{"compound": "Ag5SF4", "space_group": "I4/m", "system": "(100) slab, t_film = 7.8 Å", "method": "vdW-DF-cx", "N(E) within ~0.2 eV of E_F [states/eV per atom]": 0.432}
{"compound": "Zr-Nb-Mn compound ZrNb4Mn5", "space_group": "P4/mmm", "system": "(110) slab, t_film = 4.3 Å", "method": "HSE06", "remark": "doubtful", "N(E) within ~0.2 eV of E_F [states/eV per atom]": 0.553}
{"compound": "CaAu4Cd2", "space_group": "I4/mmm", "system": "(100) surface, 3.5 Å film", "method": "v2-sregTM", "remark": "doubtful", "N(E) within ~0.2 eV of E_F [states/eV per atom]": 0.494}
{"compound": "Ca-Ni-Cu compound CaNi2Cu4", "space_group": "I4/mmm", "system": "(101) slab, t_film = 11.3 Å", "method": "mBEEF", "N(E) within ~0.2 eV of E_F [states/eV per atom]": 0.481}
{"compound": "Y6In2N (yttrium indium nitride)", "space_group": "Fm-3m", "system": "(111) slab, t_film = 16.6 Å", "method": "PBEsol", "N(E) within ~0.2 eV of E_F [states/eV per atom]": 0.919}
{"compound": "Mg-Y-Cu compound MgYCu2", "space_group": "Fm-3m", "system": "(110) slab, t_film = 11.6 Å", "method": "PBEsol", "N(E) within ~0.2 eV of E_F [states/eV per atom]": 0.781}
{"compound": "Ta-Zn compound TaZn3", "space_group": "P63/mmc", "system": "(0001) slab, t_film = 11.1 Å", "method": "HSE06", "N(E) within ~0.2 eV of E_F [states/eV per atom]": 0.322}
{"compound": "Y-Rh-Sn compound Y2RhSn", "space_group": "P21/m", "system": "(100) slab, t_film = 11.6 Å", "method": "r²SCAN+D3(BJ)", "N(E) within ~0.2 eV of E_F [states/eV per atom]": 0.678}
{"compound": "CaRu2GeAs", "space_group": "I4mm", "method": "PBEsol", "N(E) within ~0.2 eV of E_F [states/eV per atom]": 0.552, "VRH shear modulus G [GPa]": 61.58, "isotropic Young's modulus in the Voigt–Reuss–Hill (VRH) scheme [GPa]": 157.9, "single-crystal elastic constant C11 [GPa]": 219.2, "single-crystal elastic constant C12 [GPa]": 89.03, "single-crystal elastic constant C13 [GPa]": 78.55}
{"compound": "Sr-Al-Sn compound Sr3Al2Sn2", "space_group": "Immm", "system": "(100) slab, t_film = 8.9 Å", "method": "r²SCAN", "N(E) within ~0.2 eV of E_F [states/eV per atom]": 0.688}
{"compound": "HfCu2In", "system": "(110) film, about 9 Å thick, with Au for the outermost Cu", "method": "PBEsol", "N(E) within ~0.2 eV of E_F [states/eV per atom]": 0.594}
{"compound": "Zr4CSb2As", "space_group": "P-3m1", "system": "(11-20) surface, 9.0 Å film", "method": "HSE06", "N(E) within ~0.2 eV of E_F [states/eV per atom]": 0.336}